First-principles data

the elementary step RuOF* → RuO* + F* on Zn-covered Ru(0001) with 13.8 preadsorbed Zn atoms per nm² (1.02 nm² cell) was studied in harmonic transition-state theory on r²SCAN+rVV10//rev-vdW-DF2 (remark: the same calculation in rev-vdW-DF2 missed its lab check on clean surfaces' barriers), where its log10(k_f/s⁻¹) at 200 °C equals 10.8, its log10(k_f/s⁻¹) at 300 °C equals 11.1 and its log10(k_f/s⁻¹) at 400 °C equals 11.4.

Within harmonic transition-state theory on optB88-vdW//rev-vdW-DF2, CH2CH(CH2)O* + O* → CH2CH(CH)O* + OH* on Mo(111) (remark: the same calculation in rev-vdW-DF2 missed its lab check on barriers) is found to have a log10 of the forward rate constant in site⁻¹ s⁻¹ at 200 °C and unit coverages of 0.1, a log10 of the forward rate constant in site⁻¹ s⁻¹ at 300 °C and unit coverages of 2.3, a log10 of the forward rate constant in site⁻¹ s⁻¹ at 400 °C and unit coverages of 3.9 and a log10 k_b (s⁻¹ per site, unit coverages) at 300 °C of 6.0.